{"compound": "In", "space_group": "I4/mmm", "system": "(100) surface, 13.4 Å film", "experiment": "In (I4/mmm): mean surface energy 0.6 J/m²", "method": "r²SCAN", "surface energy [J/m²]": 0.4}
{"compound": "PbCd4S5", "space_group": "C2/m", "method": "MACE-MPA-0 (machine-learned potential)", "volume [Å³ per atom]": 22}
{"compound": "ordered Ta0.6Nb0.4C", "space_group": "C2/m", "system": "neutral tantalum-site vacancy (site 2 of 2), 30-site supercell, all Δμ = 0 relative to the elemental phases", "method": "PET-OMAD-S (machine-learned potential)", "defect formation energy [eV]": 4.4}
{"compound": "Mg4Ni3", "space_group": "C2/m", "system": "(001) surface, 10.7 Å film", "method": "PBEsol", "density of states within about 0.2 eV of the Fermi level [states/eV per atom]": 0.696}